{"compound": "Ni2Cu2Al3", "space_group": "R3m", "system": "(11-20) surface, 5.4 Å film", "method": "GGA-PBEsol", "density of states within about 0.2 eV of the Fermi level [states/eV per atom]": 0.641}
{"compound": "In3Ga2Sn2", "space_group": "C2/m", "method": "MS0", "remark": "doubtful", "density of states within about 0.2 eV of the Fermi level [states/eV per atom]": 0.413}